Simulation summary

VSi23O48 (P1) / r2SCAN meta-GGA (remark: the magnetic order is undecided) / maximum on-site magnetic moment: 0.72 μB / magnetization: 0.01 T / energetic preference for ferromagnetism over the lowest-lying alternative ordering: 0.0 meV per magnetic atom